Simulation summary

Q: What does v2-sregTM give for rhombohedral Nb3C2 in R-3c?
A: The mean density of states in a window of roughly ±0.2 eV centred on E_F is 0.530 states/eV per atom.